- Ga6N3P2As in Pm, B substituting for Ga (site 4 of 6), 1 in 12: r2SCAN+D3(BJ) density of states within about 0.4 eV of the Fermi level 0.028 states/eV per atom
- L1₁-ordered CuPt, lead on the copper site, 1 out of 16: HSE06 hybrid DFT density of states within about 0.4 eV of the Fermi level 0.351 states/eV per atom
- epsilon-FeSi-type NiSi, cobalt on the nickel site, 6.25% Co-doped: HSE06 hybrid DFT density of states within about 0.4 eV of the Fermi level 0.231 states/eV per atom
- NbTaPbBaO₆ in I4/mmm, #139: DFT-LDA density of states within about 0.4 eV of the Fermi level 0.317 states/eV per atom